Computed values

r2SCAN+rVV10 with HSE06 band edges run on monolayer MoSe2/Ni(100) interface (remark: this method failed a lab check: a barrier's change between two contacts, against spectra) finished: Schottky barrier Φn = 0.812 eV, Schottky barrier Φp = 0.994 eV
r2SCAN with HSE06 band edges run on W5Si3 contact on F-terminated diamond(001) (remark: this method failed its lab check) finished: Schottky barrier Φn = 1.93 eV, Schottky barrier Φp = 3.37 eV
r2SCAN run on HfB2 contact on GaN(000-1) finished: interfacial energy γ = 0.11 J/m^2
r2SCAN+rVV10 run on film of P4/mmm CoPt(001) on I4/mmm K2HgO2(001) finished: shortest distance across the interface = 3.62 Å, interface dipole = 2.18 eV
r2SCAN+rVV10 run on film of Pnma Sb2Se3(100) on C2/m As2Te3(001) finished: W_sep = 0.25 J/m^2, shortest distance across the interface = 3.15 Å, interface dipole = -0.08 eV
r2SCAN with HSE06 band edges run on PtRe–ZrO2 interface (remark: a learned potential made the glass; doubtful) finished: Schottky barrier Φp = 3.307 eV
r2SCAN+rVV10 run on In(101) deposited on rutile-type TiO2(110) finished: separation between the metal and substrate slabs = 2.10 Å
r2SCAN+rVV10 run on film of P6_3/mmc Zn(0001) on Fm-3m BaSe(100) finished: shortest distance across the interface = 2.62 Å, interface dipole = 1.33 eV
r2SCAN run on TiH2 on AlN(10-10) finished: interfacial energy γ = 1.90 J/m^2
r2SCAN with hybrid band edges run on amorphous SiTiO4 on GaN (remark: a learned potential made the glass) finished: valence band offset (VBO, barrier for holes) = 1.849 eV
r2SCAN run on V3Sb contact on c-BN(110) finished: interfacial energy γ = 3.21 J/m^2
r2SCAN+rVV10 run on film of I-42d AgGaTe2(101) on I-42d ZnSnSb2(101), lattice match 2 finished: W_sep = 0.68 J/m^2, minimum film–substrate interatomic distance = 2.62 Å, interface dipole = 0.42 eV
r2SCAN+rVV10 with HSE06 band edges run on Cu(001) deposited on Sb2O3(100) finished: Schottky barrier Φn = 1.10 eV
r2SCAN+rVV10 with HSE06 band edges run on Ti(0001) deposited on K-ended KMgF3(001) (remark: the interface didn't stay intact) finished: Schottky barrier Φn = 2.73 eV
r2SCAN+rVV10 with dielectric-dependent hybrid r2SCAN band edges run on P-4m2 Ga2AsP(100) [zincblende (110)] deposited on I-42d ZnSiAs2(110) (remark: not checked against measurements) finished: valence band discontinuity ΔEv (positive if higher in Ga2AsP) = -0.06 eV, conduction band discontinuity ΔEc (positive if higher in Ga2AsP) = 0.01 eV
r2SCAN+rVV10 run on P42/nmc HgI2(001) on Cmcm InI(010) finished: W_sep = 0.21 J/m^2, shortest distance across the interface = 3.50 Å, interface dipole = 0.05 eV